CeAuSn (space group P63mc)
functional: PBEsol
remark: doubtful
density of states within about 0.2 eV of the Fermi energy: 2.054 states/eV per atom

Hg2AsI (space group R3m, No. 160)
functional: revPBE
density of states within about 0.2 eV of the Fermi energy: 0.080 states/eV per atom

NbNiAl2 (space group I-4m2, No. 119), uniaxial [100] strain of -1%
functional: PBE
density of states within about 0.2 eV of the Fermi energy: 0.865 states/eV per atom
⟨vF⟩: 2.878 10⁵ m/s
strain-induced change in total energy: 0.240 meV atom⁻¹
axial stress under uniaxial loading (tensile positive): -0.473 GPa

BaPt2 (space group Fd-3m)
functional: r2SCAN
density of states within about 0.2 eV of the Fermi energy: 0.469 states/eV per atom
modulus of rigidity (Hill average): 40.53 GPa
Young's modulus E in the Hill approximation: 108.6 GPa
C11: 160.7 GPa
C12: 88.66 GPa
C44: 43.86 GPa

NbN (space group P6_3mc, No. 186)
functional: r2SCAN
density of states within about 0.2 eV of the Fermi energy: 0.256 states/eV per atom
⟨vF⟩: 3.191 10⁵ m/s
total energy with respect to the NaCl-type structure: 210.7 meV atom⁻¹

NiAs-type ScTe, +2% (0001) biaxial strain
functional: PBEsol
density of states within about 0.2 eV of the Fermi energy: 0.754 states/eV per atom
strain-induced change in total energy: 3.623 meV atom⁻¹
⟨σ∥⟩ (tension positive): 1.117 GPa

NaInB2C2 (space group P-3m1, No. 164), external pressure of 3 GPa
functional: PBE
density of states within about 0.2 eV of the Fermi energy: 0.217 states/eV per atom

LaNiGa2 (space group Cmmm, No. 65), uniaxial [010] strain of +3.6%
functional: PBE
density of states within about 0.2 eV of the Fermi energy: 0.708 states/eV per atom
strain-induced change in total energy: 9.745 meV atom⁻¹
axial stress under uniaxial loading (tensile positive): 4.420 GPa

Nb4N5 (space group I4/m), -4.5% biaxial strain in the (100) plane
functional: LDA
density of states within about 0.2 eV of the Fermi energy: 0.239 states/eV per atom

ordered ReS1.5Se0.5, 2D form, at the lattice parameters of W2S3Se
functional: PBEsol
density of states within about 0.2 eV of the Fermi energy: 0.321 states/eV per atom

Sn2P (space group I4_1/amd, No. 141), +2.25% (001) biaxial strain
functional: PBE
density of states within about 0.2 eV of the Fermi energy: 0.416 states/eV per atom
strain-induced change in total energy: 8.425 meV atom⁻¹
⟨σ∥⟩ (tension positive): 2.255 GPa

RhCo3 (space group Pm-3m, No. 221)
functional: PBE
density of states within about 0.2 eV of the Fermi energy: 1.319 states/eV per atom
⟨vF⟩: 2.824 10⁵ m/s
degree of spin polarisation around EF: -53.63 %
largest single-site spin moment (m_max): 1.814 μ_B
relative total energy (Cmmm phase taken as zero): -8.06 meV atom⁻¹